Simulation summary

fcc Ir(110) capped with a thin melt-quenched TiN layer, layer coverage 45 nm⁻², mean over 2 configurations, surface supercell area 125 Å²; DFT-r2SCAN (remark: a learned potential made the layer); d(Ir–N), mean over bonds between added atoms and substrate 2.11 Å; d(Ir–Ti), mean over bonds between added atoms and substrate 2.80 Å